First-principles data

According to r2SCAN, the YThSi2(210) surface [P21/m] (remark: on (210)) has an energy barrier for dissociating gaseous N2 on the surface (r²SCAN) of 0.00 eV.